Simulation summary

A (100) film of SrZn2As2 (about 8 Å thick (on the ordered crystal's own axes)) was studied in DFT-LDA, where its electron affinity equals 3.5 eV.

the magnesium cadmium germanide MgCd3Ge2 (Pn-3m, No. 224) was studied in r²SCAN, where its density equals 6.180 g/cm³, its mean distance to the nearest neighbour equals 2.807 Å, its lattice constant a equals 6.482 Å, its mean distance from Mg to its 4 nearest neighbours equals 2.807 Å and its mean distance from Cd to its 4 nearest neighbours equals 2.807 Å.

Within r²SCAN+rVV10, platinum on the cadmium site in stannite Cu2CdSiTe4 (I-42m, No. 121) (1 of 4 replaced) is found to have a computed widest gap near the Fermi level of 0.438 eV and a computed gap between filled and empty levels of 0.000 eV.

the magnesium tin oxide Mg2Sn3O8 (C2/m, No. 12) was studied in r²SCAN, where its formation energy equals -2.2 eV/atom.

The (100) surface of Rh2PdSn (I4/mmm) (4.1 Å film) was studied in PET-OMAD-S (machine-learned potential), where its surface energy equals 1.8 J/m2.

Within PET-OMat-S (machine-learned potential), the (110) surface of Co2Ni2GeSi3 (Fmm2, No. 42) (thickness t = 8.8 Å) is found to have a surface energy of 1.0 J/m2.

Within TPSS, SnGeSe2 (P3m1, No. 156) is found to have a computed widest gap near the Fermi level of 0.235 eV and a computed gap between filled and empty levels of 0.235 eV.

Rhenium on the mercury site in zinc-blende HgSe (F-43m, No. 216) (1 of 16 replaced) was studied in MACE-MPA-0 (machine-learned potential), where its substitution energy equals 2.6 eV.

Se substituting for Bi in Bi4Ge3O12 (I-43d) (1 in 8) was studied in MS-PBEl (remark: doubtful: it includes the strain energy of another functional's geometry), where its substitution energy equals 4.4 eV.

Within OFR2, lanthanum on the strontium site in Sr-Pt compound Sr3Pt (P312, No. 149) (1 of 18 replaced) (remark: doubtful: it includes the strain energy of another functional's geometry) is found to have a substitution energy of 0.0 eV.

Within GGA-PBEsol, neutral interstitial oxygen in Hf-Ti-In compound HfTi2In (P4/mmm, No. 123) (32 atoms per supercell, pure elements as reference) is found to have a formation energy of -5.3 eV.

Within r²SCAN+SOC, a neutral In-on-Ag antisite in YScAgIn (F-43m) (32-atom cell, from the pure elements) is found to have a formation energy of -0.3 eV.